a collision-limit estimate on ωB97M(2)//PBE0-D3(BJ) gives the gas-phase reaction GaCl(OiPr)2 → GaCl(OiPr) + OiPr (remark: not checked against measurements) a log10 of the upper limit to the high-pressure-limit rate constant (s⁻¹) at 200 °C of -21.9, a log10 of the upper limit to the high-pressure-limit rate constant (s⁻¹) at 300 °C of -14.5 and a log10 of the upper limit to the high-pressure-limit rate constant (s⁻¹) at 400 °C of -9.4.
LAK on r2SCAN geometries predicts that an In atom (bonded to 5 O; 2.71 Å from the defect) at an O vacancy (charge 0; the missing O was bonded to 4 In; nearest metals In at 1.6 Å, In at 2.1 Å, In at 2.1 Å and In at 2.7 Å) in amorphous In₂O₃ (remark: such values missed their lab check, which had only other elements; a learned potential made the glass; it may ionize in a larger cell) has a quadrupole coupling constant C_Q of ¹¹⁵In of 338 MHz.
r2SCAN on r2SCAN+rVV10 geometries predicts that one Cl2 molecule in low-density a-SiO₂ (at the bottleneck of one simulation cell, within a ring of 10 Si and 10 O, centered 2.81 Å from the nearest atom of the unperturbed glass, shortest contact Cl···O 2.98 Å) (remark: not checked against measurements; the glass is a bond-switching model) has an overall permeation barrier along the optimal minimum-energy path (MEP) through the glass, referenced to the isolated gas species of 0.16 eV and an Ea for diffusion (highest transition state on the easiest route through the glass vs. the most stable site) of 0.41 eV.
ωB97X-D3(BJ) predicts that the gas-phase oxidative addition CoCp(CO) + HI → CoHCpI(CO) has an entropy of activation at 298 K and 1 bar relative to the separated reactants on the triplet path of -135.4 J/(mol K) and a zero-point energy contribution to the activation enthalpy relative to the separated reactants on the triplet pathway of 1.7 kJ/mol.
harmonic transition-state theory on rev-vdW-DF2 predicts that the elementary step HCN* → CH* + N* at the Co/Si-terminated (100) surface of CoSi (remark: this method missed its lab check on barriers) has a log10 of the forward rate constant in s⁻¹ at 200 °C of -0.8, a log10 of the forward rate constant in s⁻¹ at 300 °C of 1.5, a log10 of the forward rate constant in s⁻¹ at 400 °C of 3.2, a log10(k_rev/s⁻¹) at 300 °C, per site at unit coverages of 2.8 and a log10 of the reactive uptake coefficient per gas-surface collision at T = 300 °C of -4.3.
LAK on r2SCAN geometries predicts that an H atom (neighbours Ga at 1.64 Å (which has 3 O), Zn at 1.75 Å (3 O); nearest O at 2.87 and 2.92 Å) at an O vacancy holding one H (charge 0; as H on metal; the missing O was bonded to 1 In, 1 Ga and 1 Zn; nearest metals Zn at 1.7 Å, Ga at 1.9 Å, In at 2.8 Å, Ga at 3.2 Å and Zn at 3.7 Å) in InGaZnO₄ (amorphous, low density, 4.75 g/cm³) (remark: not checked against measurements; a learned potential made the glass; it may ionize in a larger cell; this form is never the stable one in HSE06) has a ¹H Fermi contact hyperfine coupling of 25.2 MHz, a ¹H hyperfine interaction along the principal axis of weakest coupling of 20.9 MHz, a ¹H hyperfine coupling tensor principal component (intermediate in magnitude) of 22.4 MHz and a ¹H HFCC (largest-magnitude principal component) of 32.5 MHz.
r2SCAN+rVV10 gives polar orthorhombic (Pca21) ZrO₂ with Y on 6.25% of the cation sites and Ta on 6.25% of the cation sites ((001) film, 0% biaxial strain, Zr₂₈Y₂Ta₂O₆₄ SQS cell, single domain, axis 1 = long axis, axis 3 ∥ P (fluorite reference)) (remark: not checked against measurements) a d33,f along the film normal of -4.64 pm/V.
transition-state theory with Eckart tunneling on r2SCAN-D4//ωB97X-D3(BJ) predicts that the gas-phase formation of SiH₃SiBr₃ and HBr from SiBr₄ and SiH₄ by silylation (remark: not checked against measurements) has a log10 k_HPL at 100 °C (k in cm³/molecule/s) of -44.5, a log10 k_HPL at 200 °C (k in cm³/molecule/s) of -37.7, a log10 k_HPL at 300 °C (k in cm³/molecule/s) of -33.2 and a log10 k_HPL at 400 °C (k in cm³/molecule/s) of -30.0.
r2SCAN+rVV10 predicts that a free-standing (111) slab of polar orthorhombic (Pca21) HfO₂ with 4 cation layers (polar along c, added OH⁻/H⁺ ion pairs at 1 per 45 Å² cell, anion on the positive face and cation on the negative) (remark: not checked against measurements) has a cation layer 1–2 spacing (numbering from the +P face) of 2.949 angstrom, a cation layer 2–3 spacing (numbering from the +P face) of 2.937 angstrom and a cation layer 3–4 spacing (numbering from the +P face) of 2.925 angstrom.
r2SCAN meta-GGA gives a freestanding 3 nm thick membrane with (100) surface orientation, made of molybdenum [Im3̄m, No. 229] (19-layer slab) a separation of atomic planes 1 and 2 from the top after relaxation of 1.372 angstrom, a separation of atomic planes 2 and 3 from the top after relaxation of 1.642 angstrom and a separation of atomic planes 3 and 4 from the top after relaxation of 1.539 angstrom.
HSE06 hybrid DFT gives the point defect Zn_Si in beta-silicon nitride (most stable geometry for each charge state) (remark: the supercell may bias an open shell's anisotropy; not checked against measurements) a dE_f/dε for biaxial strain in the (001) plane, tension positive, q = 0 of -246 meV/%, a strain derivative of the defect formation energy for uniaxial stress along [100] (tensile strain positive), charge state 0, minimum over defect orientations of -136 meV/% and a dE_f/dε for uniaxial stress ∥ [100] (ε > 0 in tension, q = 0, max. over orientations) of -15 meV/%.
DFT (PBEsol) gives adsorbed Nb cluster of size n = 2 on Si(111) whose top Si atoms each carry one H (energetically lowest form found, including reactive binding to the surface) (remark: the same calculation in r2SCAN+rVV10 missed its lab check; it reacts with the surface, and a lower structure may well be missing; the program warned about an electronic state) a binding energy per atom relative to free atoms (positive = bound) of 5.41 eV.
RPBE//rev-vdW-DF2 gives H* on Ru(0001) with 13.8 pre-adsorbed H* per nm² (simulation cell of 1.02 nm² in the surface plane) (remark: the same calculation in rev-vdW-DF2 missed its lab check on clean surfaces) a formation energy referenced to gas-phase H₂ of -0.35 eV and a ΔE_ads relative to the clean surface (positive = weaker adsorption) of 0.12 eV.
RPBE on r2SCAN+rVV10 geometries gives one Ir atom on free-standing pristine monolayer GaSe (remark: the same calculation in r2SCAN+rVV10 missed its lab check) an adsorption energy at the most stable site, relative to the isolated atom (positive = bound) of 4.86 eV.
r2SCAN + Kubo-Greenwood on PBEsol geometries gives a random distribution of silicon vacancies in rhodium silicide [P2₁3, No. 198] (concentration 12% on the silicon sublattice, 6.2 per 100 sites overall, frozen ions, orientationally averaged) (remark: not checked against measurements; unreliable and perhaps mostly an artifact, as the method gives even the perfect crystal a sizable resistivity; the host has few or slow carriers, so it may be off severalfold) a residual electrical resistivity of 149 μΩ cm and a ratio of residual resistivity ρ0 to defect content of 24 μΩ cm per % of sites.
HSE06 on r2SCAN geometries predicts that an In atom (bonded to 6 O at 2.11 to 2.42 Å) in amorphous oxide with a metal composition of In:Ga:Zn = 4:1:1 (defect-free quenched configuration #4) (remark: such values missed their lab check, which had only other elements; a learned potential made the glass) has a quadrupole coupling constant C_Q of ¹¹⁵In of -102 MHz.
DFT (PBEsol) gives the point defect Cᵢ in intermetallic Al₄Ca [I4/mmm, No. 139] (remark: not checked against measurements; may depend on the cell's size) a formation energy above that of the most favorable C site, at the Al-rich extreme where the formation energy of a native defect falls to zero of 0.19 eV, a formation energy above that of the most favorable C site, at the Ca-rich extreme where the formation energy of a native defect falls to zero of 0.43 eV and an E_f − E_f,min for C sites at mid-range chemical potentials of 0.17 eV.
scalar-relativistic MP2 gives an isolated pair of neutral Be and As atoms (lowest electronic state found, classical scattering by the repulsive part of the potential, by centre-of-mass energy) (remark: not checked against measurements) a transport cross-section σtr at E = 100 eV of 1.98 Å², a transport cross-section σtr at E = 300 eV of 1.03 Å², a transport cross-section σtr at E = 1000 eV of 0.440 Å² and a transport cross-section σtr at E = 3000 eV of 0.169 Å².
rev-vdW-DF2//r2SCAN+rVV10 gives the reaction [CHO2]* + MoO2Cl2 → Cl* + [CHO2]MoO2Cl* at a full inhibitor layer of HCOOH (bound by HCOOH → CHO2* + ½ H2; 5.6 per nm²), less one molecule per cell, on clean (100)-oriented TiN surface (lateral cell area: 1.78 nm²) (remark: not checked against measurements) a transition-state energy referenced to the reactants at infinite separation of -0.67 eV, an activation barrier relative to the adsorbed state of 0.92 eV and a reaction energy to the adsorbed products, relative to the separated reactants of -1.00 eV.
HSE06 + Boltzmann transport with a constant mean free path predicts that ScRh3C [Pm-3m] (r2SCAN structure) (remark: the same calculation in r2SCAN missed its lab check; its Fermi surface is small, so slight doping could change this greatly) has a low-field Hall coefficient R0 at T = 295 K of -8.75 ×10⁻¹⁰ m³/C.
r2SCAN+rVV10 predicts that the reaction Si-H + HBr → Si-Br + H2 of one molecule with one Si-H bond in amorphous Si₄₄N₆₂H₂₆ (a model of SiN:H at 20 at.% H concentration) (cleavage of one 1.48 Å bond chosen for a low-lying transition state, the Si under attack having one H neighbor at 1.48 Å and three N at 1.72, 1.73 and 1.75 Å, the leaving H bonded to 1 Si) (remark: not checked against measurements; the glass is a bond-switching model) has a pre-reactive complex energy relative to the separated reactants (free molecule and empty glass) of -0.72 eV.
scalar-relativistic Hartree-Fock predicts that an isolated system of one neutral xenon atom and one neutral rhenium atom (lowest-energy state found, separate α and β spatial orbitals) (remark: unlike r2SCAN's) has an excess of α over β electrons at an interatomic distance of 0.6 Å of 3, an excess of α over β electrons at an interatomic distance of 1.2 Å of 1, an excess of α over β electrons at an interatomic distance of 1.8 Å of 5 and an excess of α over β electrons at an interatomic distance of 2 Å of 5.
ωB97M-V//ωB97X-D3(BJ) gives the CrCl₂⁺ + Cl dissociation pathway of isolated CrCl₃⁺ (remark: not checked against measurements; unsure, as CCSD(T) disagrees) a dissociation energy at 0 K of 2.19 eV.
harmonic transition-state theory on RPBE//rev-vdW-DF2 gives adsorbed Ta(CH₃)I₄ + adsorbed H → adsorbed TaI₄ + adsorbed CH₄ on Al-terminated Al₃Ta(110) a log10(kf/s⁻¹) at 200 °C, per site at unit coverages of 5.8, a log10(kf/s⁻¹) at 300 °C, per site at unit coverages of 7.1, a log10(kf/s⁻¹) at 400 °C, per site at unit coverages of 8.1 and a log10(k_rev/s⁻¹) at 300 °C, per site at unit coverages of -10.1.
r2SCAN+rVV10 gives a single Cu adatom on one layer of pseudomorphic Pd on Cu(111) (remark: not checked against measurements; the adatom is metastable, as it's lower once it enters or rearranges the surface; a lower route may have been missed; the adatom is partly embedded, or the surface buckles under it; the added element's arrangement is assumed) a hopping diffusion barrier E_hop along the lowest-barrier direction of 0.240 eV.
rev-vdW-DF2 gives the reaction CO2* → CO* + O* on Mo/Si-terminated tetragonal MoSi2(110) (remark: not checked against measurements) a surface reaction energy ΔE, each adsorbate in its own cell of -1.32 eV.
RPBE//rev-vdW-DF2 gives the reaction RhCl(CO)2* + AlCl2* → Rh(CO)2* + AlCl3* on Al/Rh-terminated RhAl(110) (remark: close to its periodic image, so may depend on the cell's size; the saddle is only one stage's, and another may be higher; DFT didn't follow the whole path) a ΔE‡ from the separately adsorbed reactants of 0.07 eV.
ωB97M(2)//PBE0-D3(BJ) gives the gas-phase reaction Ge(OEt)4 → Ge(OH)(OEt)3 + C2H4 (remark: not checked against measurements) a heat of reaction at 298 K (ΔH, negative if exothermic) of 58.3 kJ/mol.
r2SCAN on HSE06 geometries gives the point defect Cl_C in cubic diamond (carbon) (charge +2, spin 1/2, about C3v symmetry, nucleus: C with 4 C at 1.51 to 1.55 Å, 4.29 Å from the atom with the most spin, mean of 3 alike) (remark: in a test radical the isotropic part was over 25% off the all-electron value) an isotropic HFCC for ¹³C of 9.33 MHz and a ¹³C anisotropic hyperfine parameter b (A∥ = a + 2b) of 0.42 MHz.
optB88-vdW//rev-vdW-DF2 predicts that the reaction Mo((CH3)3CN)2(N(CH3)2)* → Mo((CH3)3CN)2* + N(CH3)2* on Mo/N-terminated β-Mo2N(001) (remark: this method puts whole depositions too far uphill; the program warned about an electronic state) has a surface reaction energy ΔE, each adsorbate in its own cell of -0.06 eV.
ωB97X-D3(BJ) gives gaseous MoMeF (name: fluoro(methyl)molybdenum) a zero-point energy of 0.982 eV, a harmonic wavenumber of the lowest-frequency vibration of 136 cm⁻¹ and a harmonic wavenumber of the highest-frequency mode of 3132 cm⁻¹.
DFT-LDA predicts that a 3-layer stack of BN in Ab Bc Cb stacking (stacking sequence read from the bottom up, capital letters denote anions) (remark: not checked against measurements) has a VBM relative to the vacuum level above of -5.987 eV and a CB edge position vs. top vacuum level of -1.926 eV.